Computed values

r2SCAN on HSE06 geometries run on wurtzite AlN, Al vacancy adjacent to Si incorporated on the Al sublattice (VAl–SiAl), charge 0, spin 1, about C1 symmetry, nucleus: Al with 4 N at 1.87 to 1.90 Å, 1.87 Å from the atom with the most spin (remark: the isotropic part lacks core polarization) finished: ²⁷Al isotropic hyperfine coupling constant = -14.3 MHz, axial part b of the aluminum-27 hyperfine interaction (A∥ = A_iso + 2b) = 0.38 MHz
PBEsol on r2SCAN geometries run on added Ca atom in a-Si2N2O, Fermi level at mid-gap (remark: not checked against measurements; a learned potential made the glass; no lower charge was tried; the guest binds to a flaw of the glass in some cells) finished: preferred charge state = 0.00 e
LAK on r2SCAN geometries run on InSb:Mg (F-43m, N_Mg = 2.3×10²⁰ cm⁻³, 1.56% of In sites), periodic array of neutral dopants, at the undoped r2SCAN+rVV10 lattice, no spin-orbit coupling (remark: not checked against measurements) finished: valence band maximum minus Fermi energy for the pristine crystal with an equal number of holes in the rigid-band picture = 0.126 eV, N(E_F) of the undoped host with rigid bands at the same hole concentration = 2.8e+21 per eV per cm³
LDA on r2SCAN+rVV10 geometries run on freestanding ZrO2 membrane with (100) faces and 6 cation layers, derived from the polar oIII polymorph (Pca2_1), polar axis c, 1×2 cell, bare, doped with 2 Nd for Zr and 1 O vacancy per 51 Å² cell, dopants in the middle layers (remark: not checked against measurements; the doped film is only metastable) finished: solution energy of Nd taking up hexagonal Nd2O3 and giving off monoclinic ZrO2 = 0.536 eV per Nd, absolute value of the change in the vacuum potential jump on dopant incorporation = 0.38 eV
PBEsol on HSE06 geometries run on h-BN (space group P63/mmc), Al on B's site next to O on N's site, at the measured lattice, charge 0, spin 1/2, about Cs symmetry, nucleus: N with 3 B at 1.44 to 1.47 Å, 1.47 Å from the atom with the most spin, mean of 2 alike finished: isotropic part of the nitrogen-14 hyperfine tensor = 9.13 MHz, ¹⁴N anisotropic hyperfine constant b (A∥ = a + 2b) = 2.62 MHz, ¹⁴N NQCC = -0.47 MHz, N↑ − N↓ in the atom's Voronoi cell = 0.055 electrons
rev-vdW-DF2 run on dmap* + HCOOH* → Hdmap* + HCOO* on Ni(111), Hdmap: 1-dimethylamino-2-propanol, dmap: 1-dimethylamino-2-propoxide (remark: this method missed its lab check; no saddle was found on the path) finished: proposed-path barrier height with the reactants adsorbed far apart as the zero of energy = 0.42 eV
r2SCAN+rVV10 run on clean GaSb (110) facet, reaction N (adatom) + Sb (top layer) → N (top layer) + Sb (adatom) (incorporation of an adatom), 1.58 nm² cell (remark: includes a rearrangement of the surface) finished: net Bader charge of the top-layer N atom = -1.54 e
r2SCAN+rVV10 run on Zr adatom on free-standing 1L 1H-MoTe2 with one top-face Te atom exchanged for O (remark: this method missed its lab check; at its deepest site the atom has taken the place of one Mo, which it pushed off) finished: E_b at the lowest-energy site, relative to the free atom (positive = bound) = 6.29 eV, energy at the most stable site relative to bulk Zr = -0.34 eV, energy of the lowest-energy site referenced to the adatom on the pristine sheet = -4.05 eV